Calculations on Y4MgS2 in Cmcm with PBEsol yield a surface energy weighted by Wulff facet area fractions of 0.979 J/m2, a surface area fraction of the dominant form on the equilibrium crystal shape of 50 %, a particle flatness (Wulff model) of 1.08, a particle elongation (Gibbs–Wulff construction) of 1.09, an ECS sphericity of 0.91 and an energy of formation of a 5 nm nanocrystal of -1.038 eV atom⁻¹.
With r2SCAN, we obtain for MnFe6Ga6 in R-3m a surface energy weighted by Wulff facet area fractions of 1.40 J/m2, a surface area fraction of the dominant form on the equilibrium crystal shape of 40 %, a particle flatness (Wulff model) of 1, a particle elongation (Gibbs–Wulff construction) of 1.06, an ECS sphericity of 0.94 and an energy of formation of a 5 nm nanocrystal of 0.092 eV atom⁻¹.
With r2SCAN, we obtain for Sc3ZrN4 in Pm-3m a surface energy weighted by Wulff facet area fractions of 1.47 J/m2, a surface area fraction of the dominant form on the equilibrium crystal shape of 100 %, a particle flatness (Wulff model) of 1, a particle elongation (Gibbs–Wulff construction) of 1, an ECS sphericity of 0.81 and an energy of formation of a 5 nm nanocrystal of -2.009 eV atom⁻¹.
With r²SCAN+rVV10, we obtain for Sc2S in R-3m a surface energy weighted by Wulff facet area fractions of 1.031 J/m2, a surface area fraction of the dominant form on the equilibrium crystal shape of 84 %, a particle flatness (Wulff model) of 1, a particle elongation (Gibbs–Wulff construction) of 1 and an energy of formation of a 5 nm nanocrystal of -1.208 eV atom⁻¹.
Calculations on In2SbSe in P4/mmm (face: (0 0 1)) with r2SCAN yield a surface energy weighted by Wulff facet area fractions of 0.30 J/m2, a surface area fraction of the dominant form on the equilibrium crystal shape of 70 %, a particle flatness (Wulff model) of 1, a particle elongation (Gibbs–Wulff construction) of 1.32, an energy of formation of a 5 nm nanocrystal of -0.284 eV atom⁻¹ and an area fraction of {001} facets in the Wulff shape of 21.3 %.
With r²SCAN+rVV10, we obtain for Sr2Pb in Pnma a surface energy weighted by Wulff facet area fractions of 0.682 J/m2, a surface area fraction of the dominant form on the equilibrium crystal shape of 29 %, a particle flatness (Wulff model) of 1.01, a particle elongation (Gibbs–Wulff construction) of 1, an ECS sphericity of 0.96 and an energy of formation of a 5 nm nanocrystal of -0.512 eV atom⁻¹.
With PBEsol, we obtain for W2CuAl5 in P-4m2 a surface energy weighted by Wulff facet area fractions of 2.15 J/m2, a particle flatness (Wulff model) of 1.12, a particle elongation (Gibbs–Wulff construction) of 1, an ECS sphericity of 0.93 and an energy of formation of a 5 nm nanocrystal of 0.091 eV atom⁻¹.
Calculations on Ti2Si3 in Fmmm with PBEsol yield a surface energy weighted by Wulff facet area fractions of 1.67 J/m2, a surface area fraction of the dominant form on the equilibrium crystal shape of 36 %, a particle flatness (Wulff model) of 1.1, a particle elongation (Gibbs–Wulff construction) of 1.17, an ECS sphericity of 0.95 and an energy of formation of a 5 nm nanocrystal of -0.450 eV atom⁻¹.
Calculations on Ca4Ti4O11 in Pm with r2SCAN (remark: with most of the surface rearranged) yield a surface energy weighted by Wulff facet area fractions of 1.15 J/m2, a surface area fraction of the dominant form on the equilibrium crystal shape of 22 %, a particle flatness (Wulff model) of 1.089, a particle elongation (Gibbs–Wulff construction) of 1.05, an ECS sphericity of 0.95 and an energy of formation of a 5 nm nanocrystal of -3.194 eV atom⁻¹.
Calculations on NiAs-type TiSb (face: (0 0 1)) with PBEsol (remark: with most of the surface rearranged) yield a surface energy weighted by Wulff facet area fractions of 1.20 J/m2, a surface area fraction of the dominant form on the equilibrium crystal shape of 54 %, a particle flatness (Wulff model) of 1, a particle elongation (Gibbs–Wulff construction) of 1.21, an ECS sphericity of 0.95 and an energy of formation of a 5 nm nanocrystal of -0.303 eV atom⁻¹.
With r²SCAN+rVV10, we obtain for HfZr4N4 in C2/m a surface energy weighted by Wulff facet area fractions of 1.93 J/m2, a surface area fraction of the dominant form on the equilibrium crystal shape of 54 %, a particle flatness (Wulff model) of 1.03, a particle elongation (Gibbs–Wulff construction) of 1.01, an ECS sphericity of 0.85 and an energy of formation of a 5 nm nanocrystal of -1.589 eV atom⁻¹.
Calculations on CaGa4 in I4/mmm with r²SCAN+rVV10 yield a surface energy weighted by Wulff facet area fractions of 0.817 J/m2, a surface area fraction of the dominant form on the equilibrium crystal shape of 60 %, a particle flatness (Wulff model) of 1, a particle elongation (Gibbs–Wulff construction) of 1.17, an ECS sphericity of 0.94 and an energy of formation of a 5 nm nanocrystal of -0.302 eV atom⁻¹.
With r2SCAN, we obtain for LaIr2In2 in P4/nmm (face: (0 0 1)) a surface energy weighted by Wulff facet area fractions of 1.03 J/m2, a surface area fraction of the dominant form on the equilibrium crystal shape of 28 %, a particle flatness (Wulff model) of 1, a particle elongation (Gibbs–Wulff construction) of 1.18, an ECS sphericity of 0.97 and an energy of formation of a 5 nm nanocrystal of -0.313 eV atom⁻¹.
Calculations on Ti2C in P42/mnm with r2SCAN (remark: with most of the surface rearranged) yield a surface energy weighted by Wulff facet area fractions of 2.50 J/m2, a surface area fraction of the dominant form on the equilibrium crystal shape of 51 %, a particle flatness (Wulff model) of 1, a particle elongation (Gibbs–Wulff construction) of 1.2, an ECS sphericity of 0.95 and an energy of formation of a 5 nm nanocrystal of -0.472 eV atom⁻¹.
Calculations on Mg4AuIn2 in I4/mmm (face: (0 0 1)) with r²SCAN+rVV10 yield a surface energy weighted by Wulff facet area fractions of 0.76 J/m2, a particle flatness (Wulff model) of 1.029, a particle elongation (Gibbs–Wulff construction) of 1, an ECS sphericity of 0.92, an energy of formation of a 5 nm nanocrystal of -0.106 eV atom⁻¹ and an area fraction of {001} facets in the Wulff shape of 2 %.
With r²SCAN+rVV10, we obtain for ScTi2Sn in Cmcm a surface energy weighted by Wulff facet area fractions of 1.60 J/m2, a surface area fraction of the dominant form on the equilibrium crystal shape of 34 %, a particle flatness (Wulff model) of 1.1, a particle elongation (Gibbs–Wulff construction) of 1.01, an ECS sphericity of 0.94 and an energy of formation of a 5 nm nanocrystal of -0.135 eV atom⁻¹.
Calculations on Mn2Co3Al in P-3m1 with r2SCAN yield a surface energy weighted by Wulff facet area fractions of 2.32 J/m2, a surface area fraction of the dominant form on the equilibrium crystal shape of 34 %, a particle flatness (Wulff model) of 1.01, a particle elongation (Gibbs–Wulff construction) of 1, an ECS sphericity of 0.96 and an energy of formation of a 5 nm nanocrystal of -0.060 eV atom⁻¹.
With r²SCAN+rVV10, we obtain for AgTe2 in C2/m a surface energy weighted by Wulff facet area fractions of 0.376 J/m2, a surface area fraction of the dominant form on the equilibrium crystal shape of 23 %, a particle flatness (Wulff model) of 1.13, a particle elongation (Gibbs–Wulff construction) of 1.2, an ECS sphericity of 0.93 and an energy of formation of a 5 nm nanocrystal of 0.088 eV atom⁻¹.
Calculations on VMo3 in Fm-3m with PBEsol yield a surface energy weighted by Wulff facet area fractions of 3.29 J/m2, a surface area fraction of the dominant form on the equilibrium crystal shape of 49.9 %, a particle flatness (Wulff model) of 1, a particle elongation (Gibbs–Wulff construction) of 1, an ECS sphericity of 0.97 and an energy of formation of a 5 nm nanocrystal of 0.275 eV atom⁻¹.
Calculations on Al2HfO5 in Cmcm (face: (0 1 0)) with r2SCAN yield a surface energy weighted by Wulff facet area fractions of 1.17 J/m2, a surface area fraction of the dominant form on the equilibrium crystal shape of 64 %, a particle flatness (Wulff model) of 1.16, a particle elongation (Gibbs–Wulff construction) of 1.07, an ECS sphericity of 0.85 and an energy of formation of a 5 nm nanocrystal of -3.283 eV atom⁻¹.
Calculations on Zr3Si2 in P4/mbm with r2SCAN yield a surface energy weighted by Wulff facet area fractions of 2.037 J/m2, a particle flatness (Wulff model) of 1.03, a particle elongation (Gibbs–Wulff construction) of 1, an ECS sphericity of 0.96 and an energy of formation of a 5 nm nanocrystal of -0.632 eV atom⁻¹.
With PBEsol, we obtain for ZrMoN in P4/nmm a surface energy weighted by Wulff facet area fractions of 1.94 J/m2, a surface area fraction of the dominant form on the equilibrium crystal shape of 55 %, a particle flatness (Wulff model) of 1.359, a particle elongation (Gibbs–Wulff construction) of 1, an ECS sphericity of 0.81 and an energy of formation of a 5 nm nanocrystal of -1.026 eV atom⁻¹.
Calculations on Sc5Rh2 in P63/mmc with r2SCAN yield a surface energy weighted by Wulff facet area fractions of 1.303 J/m2, a particle flatness (Wulff model) of 1.02, a particle elongation (Gibbs–Wulff construction) of 1, an ECS sphericity of 0.98 and an energy of formation of a 5 nm nanocrystal of -0.405 eV atom⁻¹.
With r2SCAN, we obtain for ε-Fe3Ge a surface energy weighted by Wulff facet area fractions of 1.62 J/m2, a surface area fraction of the dominant form on the equilibrium crystal shape of 46 %, a particle flatness (Wulff model) of 1, a particle elongation (Gibbs–Wulff construction) of 1.166, an ECS sphericity of 0.93 and an energy of formation of a 5 nm nanocrystal of 0.120 eV atom⁻¹.
With r2SCAN, we obtain for rock-salt LaO a surface energy weighted by Wulff facet area fractions of 0.92 J/m2, a surface area fraction of the dominant form on the equilibrium crystal shape of 63 %, a particle flatness (Wulff model) of 1, a particle elongation (Gibbs–Wulff construction) of 1, an ECS sphericity of 0.899 and an energy of formation of a 5 nm nanocrystal of -2.926 eV atom⁻¹.
Calculations on Fe5Zn3 in Cmmm with r2SCAN yield a surface energy weighted by Wulff facet area fractions of 1.895 J/m2, a surface area fraction of the dominant form on the equilibrium crystal shape of 36 %, a particle flatness (Wulff model) of 1.02, a particle elongation (Gibbs–Wulff construction) of 1.02, an ECS sphericity of 0.95 and an energy of formation of a 5 nm nanocrystal of 0.187 eV atom⁻¹.
Calculations on face-centered cubic Ni with r2SCAN yield a surface energy weighted by Wulff facet area fractions of 2.269 J/m2, a particle flatness (Wulff model) of 1, a particle elongation (Gibbs–Wulff construction) of 1, an ECS sphericity of 0.93 and an energy of formation of a 5 nm nanocrystal of 0.191 eV atom⁻¹. In the lab, it shows a mean surface energy of 1.82 J/m².
With r2SCAN, we obtain for Ba2AlGe2 in Ibam a surface energy weighted by Wulff facet area fractions of 0.46 J/m2, a surface area fraction of the dominant form on the equilibrium crystal shape of 35 %, a particle flatness (Wulff model) of 1.32, a particle elongation (Gibbs–Wulff construction) of 1.09, an ECS sphericity of 0.89 and an energy of formation of a 5 nm nanocrystal of -0.471 eV atom⁻¹.
Calculations on Nb3NiSi3 in C2/m with PBEsol yield a surface energy weighted by Wulff facet area fractions of 2.22 J/m2, a surface area fraction of the dominant form on the equilibrium crystal shape of 15 %, a particle flatness (Wulff model) of 1.03, a particle elongation (Gibbs–Wulff construction) of 1.04, an ECS sphericity of 0.94 and an energy of formation of a 5 nm nanocrystal of -0.471 eV atom⁻¹.
Calculations on CuPdSe2 in C2/m with r²SCAN+rVV10 yield a surface energy weighted by Wulff facet area fractions of 0.34 J/m2, a surface area fraction of the dominant form on the equilibrium crystal shape of 31 %, a particle flatness (Wulff model) of 1.792, a particle elongation (Gibbs–Wulff construction) of 1.01, an ECS sphericity of 0.84 and an energy of formation of a 5 nm nanocrystal of -0.123 eV atom⁻¹.
With r²SCAN+rVV10, we obtain for SrMg4Ag2 in P42/mnm a surface energy weighted by Wulff facet area fractions of 0.895 J/m2, a particle flatness (Wulff model) of 1, a particle elongation (Gibbs–Wulff construction) of 1.02, an ECS sphericity of 0.96 and an energy of formation of a 5 nm nanocrystal of -0.020 eV atom⁻¹.
Calculations on Fe3GaSi2 in P4/mmm with r2SCAN yield a surface energy weighted by Wulff facet area fractions of 2.18 J/m2, a surface area fraction of the dominant form on the equilibrium crystal shape of 57 %, a particle flatness (Wulff model) of 1.026, a particle elongation (Gibbs–Wulff construction) of 1, an ECS sphericity of 0.92 and an energy of formation of a 5 nm nanocrystal of 0.044 eV atom⁻¹.